Computed values

Formula & Symmetry & Case & Method & Remark & Result & measured \\
\hline
ZrC$_{12}$ & #225 & at the lattice parameters of ZrB$_{12}$ & r2SCAN+rVV10+SOC & - & electronic DOS in a window of about ±0.4 eV centered on the Fermi energy 0.478 states/eV per atom & - \\
Ti$_2$GeN & #166 & - & r2SCAN-L & - & electronic DOS in a window of about ±0.2 eV centered on the Fermi energy 0.666 states/eV per atom; average v$_F$ 3.801 10⁵ m/s & - \\
AlCl3 & P21/c & at 8 GPa & GLLB-SC & - & average electron effective mass 0.80 m₀ & - \\
TlSeS & P21/c & - & PET-MAD-S 1.6 (machine-learned potential) & - & formation energy from the elements -0.12 eV atom⁻¹ & - \\
L10 PtNi & - & - & DFT (LDA) & - & cell volume per atom 12.5 Å³/atom & - \\
InAlP2 & P3m1 & - & DSH & - & calculated band gap 2.31 eV & Al0.5In0.5P (alloy, F-43m): smallest direct gap = 2.61 eV (film, 6e+17 carriers per cm³, p-type cladding layer in laser structure, photoreflectance) \\
wurtzite MnTe & P63mc & -2% biaxial strain in the (10-10) plane & LAK & not the ground state & net magnetic moment μ 2.50 μ_B/atom & - \\
InRuF$_6$ & #166 & - & WC & not the ground state & maximum local spin moment 1.889 μB & - \\
Hf2IrPtCu2Al2 & Fmm2 & - & DFT-r2SCAN & - & electronic DOS in a window of about ±0.4 eV centered on the Fermi energy 0.415 states/eV per atom; energy per atom referenced to the P-4m2 atomic arrangement 89.87 meV per atom & - \\
La$_2$MgSiO$_6$ & #148 & - & evGW0@PBEsol & - & calculated smallest valence-to-conduction band gap at the same k-point 6.629 eV & - \\
CaRhSe3 & Cmcm & +1% biaxial strain in the (001) plane & DFT-r2SCAN & - & unit-cell parameter a 3.814 angstrom; b-axis lattice constant 11.78 angstrom; lattice constant c 9.454 angstrom; D$_{calc}$ 5.939 g cm⁻³; mean distance to the closest neighbouring atom 2.608 angstrom; shortest Rh nearest-neighbour distance 2.491 angstrom & - \\
A15 RhCr$_3$ & - & biaxially strained by -1% in the (001) plane & DFT-HSE06 & - & calculated band gap 0.00 eV & unstrained RhCr3 (A15, Pm-3n): band gap = 0 eV (a metal, no gap) \\